Calculated properties

At the r²SCAN with HSE06's shift level, amorphous Sb18Ge12Ag10Se60 (remark: a learned potential made the glass) shows a refractive index at 1550 nm of 3.016.

According to r2SCAN meta-GGA, amorphous Si$_{0.456}$C$_{0.544}$:H (32 at.% H, 2.100 g/cm3) (remark: a learned potential made the glass) has a dielectric constant κ (static) of 6.41.

At the r2SCAN meta-GGA level, amorphous Si50Al35Ca15 oxynitride with 22% N (remark: a learned potential made the glass) shows a dielectric constant κ (static) of 7.75.

At the r²SCAN with HSE06's shift level, amorphous gallium-germanium-selenium (27 at.% Ga, 18 at.% Ge and 55 at.% Se) (remark: a learned potential made the glass; this method failed a lab check: Tauc gap, between like materials) shows a calculated E$_{g}$ (Tauc) of 1.43 eV.

At the r2SCAN meta-GGA level, amorphous B$_{20.1}$Zn$_{8.8}$Si$_{8}$Al$_{3.2}$O$_{59.8}$ (remark: a learned potential made the glass) shows a dielectric constant κ (static) of 5.41.

At the r²SCAN+rVV10 level, amorphous Si$_{20.4}$K$_{12.2}$B$_{8.2}$O$_{59.2}$ (remark: a learned potential made the glass) shows a material density of 2.132 g cm⁻³, an average distance between bonded atoms of 2.115 angstrom and a formation energy relative to the pure elements of -2.73 eV per atom.

At the r²SCAN+rVV10 level, amorphous Hf50Ti50 oxide (remark: a learned potential made the glass) shows a material density of 6.820 g cm⁻³, an E of 127 GPa, an average cation coordination number of 6.09, an average distance between bonded atoms of 2.031 angstrom and a formation energy relative to the pure elements of -3.51 eV per atom.

At the r²SCAN+rVV10 level, amorphous boron-carbon-nitrogen (5 at.% B, 90 at.% C and 5 at.% N, 3.092 g/cm3) (remark: a learned potential made the glass) shows an E of 687 GPa, an average atomic coordination of 3.69, an average distance between bonded atoms of 1.530 angstrom, a formation energy relative to the pure elements of 0.557 eV per atom and a hydrostatic stress (compression positive) of 8.2 GPa.

According to r2SCAN meta-GGA, amorphous Al40.5La36Si16.5Ti7 oxide (remark: a learned potential made the glass) has an energy of formation (E$_{form}$) of -3.346 eV per atom.

At the HSE06 hybrid DFT level, amorphous Ta45Si33Al22 oxide (remark: a learned potential made the glass) shows a calculated E$_{g}$ including tail states of 4.90 eV.

According to r²SCAN with HSE06's shift, amorphous GeTe (remark: a learned potential made the glass; this method failed a lab check: Tauc gap, between like materials) has a calculated E$_{g}$ (Tauc) of 0.408 eV.

According to r2SCAN meta-GGA, amorphous Si$_{18.2}$B$_{11}$P$_{5.1}$O$_{65.7}$ (remark: a learned potential made the glass) has a dielectric constant κ (static) of 4.05.

According to r2SCAN meta-GGA, amorphous La$_{19}$Hf$_{14.4}$Pb$_{4.6}$O$_{62}$ (remark: a learned potential made the glass) has a dielectric constant κ (static) of 25.5.

At the r²SCAN+rVV10 level, amorphous arsenic-selenium (5 at.% As and 95 at.% Se) (remark: a learned potential made the glass) shows a material density of 4.213 g cm⁻³, an E of 11.5 GPa, an average atomic coordination of 2.04, an average distance between bonded atoms of 2.365 angstrom and a formation energy relative to the pure elements of 0.0782 eV per atom.

According to a learned potential, amorphous germanium-arsenic-sulfur (25 at.% Ge, 9 at.% As and 66 at.% S) has a mass density ρ$_{m}$ of 2.530 g cm⁻³, an atomic number density of 33.07 atoms/nm³ and an average coordination number Z of 2.598.

At the r²SCAN with HSE06's shift level, amorphous Si80Mg20 oxynitride with 45% N (remark: a learned potential made the glass) shows a calculated E$_{g}$ (Tauc) of 5.29 eV and a refractive index at 633 nm of 1.772.

According to r2SCAN meta-GGA, amorphous Ta$_{15.8}$La$_{9.5}$Nb$_{3.5}$Ti$_{2.9}$O$_{68.3}$ (remark: a learned potential made the glass) has a dielectric constant κ (static) of 20.4.

At the a learned potential level, amorphous gallium-arsenic-sulfur (15 at.% Ga, 44 at.% As and 41 at.% S) shows a mass density ρ$_{m}$ of 3.680 g cm⁻³, an atomic number density of 39.18 atoms/nm³ and an average coordination number Z of 2.83.

According to r²SCAN with HSE06's shift, amorphous Bi64Ga36 oxide (remark: a learned potential made the glass) has a calculated E$_{g}$ (Tauc) of 3.31 eV and a refractive index at 633 nm of 2.246.

At the r²SCAN+rVV10 level, amorphous arsenic-selenium-sulfur (40 at.% As, 12 at.% Se and 48 at.% S) (remark: a learned potential made the glass) shows a material density of 3.393 g cm⁻³, an E of 14.3 GPa, an average atomic coordination of 2.40, an average distance between bonded atoms of 2.310 angstrom and a formation energy relative to the pure elements of -0.0644 eV per atom.

At the r2SCAN meta-GGA level, amorphous Zr55Cu25Al20 (remark: a learned potential made the glass) shows a material density of 6.277 g cm⁻³, an average atomic coordination of 12.1, an average distance between bonded atoms of 2.988 angstrom and a formation energy relative to the pure elements of -0.162 eV per atom.

At the r²SCAN+D3 level, amorphous Ge29Se45.4Te25.6 (remark: a learned potential made the glass) shows a calculated energy gap excluding band tails of 1.32 eV.

At the r2SCAN meta-GGA level, amorphous Ta55Nb45 oxide (remark: a learned potential made the glass) shows a dielectric constant κ (static) of 20.3.

At the r2SCAN meta-GGA level, amorphous germanium-tellurium-selenium (14 at.% Ge, 50 at.% Te and 36 at.% Se) (remark: a learned potential made the glass) shows a dielectric constant κ (static) of 18.3.